| Compound | Space group | Functional | Cell volume per atom [Å³/atom] |
|---|---|---|---|
| Ti2NbAl | Fm-3m | DFT-PBE | 16.9 |